{"formula": "Pt6CuSb", "sg": "Fm-3m", "xc": "LDA", "density of states within about 0.2 eV of the Fermi level [states/eV per atom]": 0.704}
{"formula": "Ta2Al3Pb", "sg": "Fmmm", "xc": "r2SCAN", "density of states within about 0.2 eV of the Fermi level [states/eV per atom]": 0.314}
{"formula": "PdCu4Bi", "sg": "F-43m", "xc": "SCAN", "density of states within about 0.2 eV of the Fermi level [states/eV per atom]": 0.381}
{"formula": "Ta2TiIr", "sg": "Fm-3m", "xc": "r2SCAN+SOC", "density of states within about 0.2 eV of the Fermi level [states/eV per atom]": 0.668, "mean Fermi velocity [10⁵ m/s]": 3.873}
{"formula": "CuAuSn", "sg": "F-43m", "case": "on the lattice of CuInSn", "xc": "r2SCAN", "density of states within about 0.2 eV of the Fermi level [states/eV per atom]": 0.369, "mean Fermi velocity [10⁵ m/s]": 11.52}
{"formula": "Zr5TaSi4", "sg": "P4/m", "xc": "r2SCAN+SOC", "density of states within about 0.2 eV of the Fermi level [states/eV per atom]": 0.597}
{"formula": "TiAg2In", "sg": "F-43m", "case": "on the lattice of ZrAg2In", "xc": "SCAN", "density of states within about 0.2 eV of the Fermi level [states/eV per atom]": 0.620, "mean Fermi velocity [10⁵ m/s]": 3.148}
{"formula": "anti-NiAs-type NbN", "xc": "mBEEF", "density of states within about 0.2 eV of the Fermi level [states/eV per atom]": 0.187, "mean Fermi velocity [10⁵ m/s]": 4.651}
{"formula": "CoPd2In2", "sg": "P3m1", "xc": "WC", "density of states within about 0.2 eV of the Fermi level [states/eV per atom]": 0.854, "spin polarisation near the Fermi level [%]": -46.02, "largest spin moment on one atom [μB]": 1.294}
{"formula": "ScPb", "sg": "Cmcm", "xc": "LDA", "density of states within about 0.2 eV of the Fermi level [states/eV per atom]": 0.617, "mean Fermi velocity [10⁵ m/s]": 4.272}
{"formula": "TiPd7", "sg": "Fm-3m", "case": "+3% biaxial strain in the (001) plane", "xc": "AM05", "density of states within about 0.2 eV of the Fermi level [states/eV per atom]": 1.071}
{"formula": "Be4GeSn", "sg": "R-3m", "xc": "r2SCAN", "density of states within about 0.2 eV of the Fermi level [states/eV per atom]": 0.132}